Crystal & System & Functional & Remark & Mixing energy relative to isostructural Sb3GaSe4Te2 and Sb3GaS4Te2 sheets [meV atom⁻¹] \\
\hline
Sb3GaSe3STe2 & nanosheet & BLYP & doubtful: it includes the strain energy of another functional's geometry & -4.489 \\
Sb3GaSe2S2Te2 & nanosheet & DFT (LDA) & doubtful: it includes the strain energy of another functional's geometry & 11.71 \\